Calculations on NbWMo6 (Pmmm) with DFT-PBE yield a D(E) averaged from about 0.2 eV below to about 0.2 eV above EF of 0.515 states/eV per atom.
Calculations on FeNi₂O₄ (Fd3̄m) ((001) biaxial strain, ε = +1%) with DFT-PBEsol (remark: doubtful) yield a D(E) averaged from about 0.4 eV below to about 0.4 eV above EF of 0.765 states/eV per atom, a ΔE vs. the undeformed cell of 0.559 meV atom⁻¹ and an average in-plane stress (tensile positive) of 1.138 GPa.
With DFT (LDA), we obtain for YInAl₂N₄ (C2/m) a mean atomic volume of 10.7 Å³ per atom.
Calculations on Ag₃CuAl₈ (C222) ((001) biaxial strain, ε = +1.6%) with LAK yield a calculated bandgap energy of 0.00 eV.